First-principles data

| compound | system | theory | QTAIM charge of the reacting Cu atom at the transition state [e] | QTAIM charge of the reacting Ru atom at the transition state [e] | QTAIM charge of the reacting C atom at the transition state [e] |
|---|---|---|---|---|---|
| bare Cu(111) | reaction Ru(tmm)(CO)3 → Ru(tmm)(CO)2* + CO* (Ru(tmm)(CO)3 = tricarbonyl(trimethylenemethane)ruthenium) at a full inhibitor layer of 1,3-diisopropylimidazol-2-ylidene (bound by IiPr → IiPr*; 1.3 per nm²), less one molecule per cell,, 1.48 nm² cell | r²SCAN+rVV10 | 0.15 | 0.63 | 0.71 |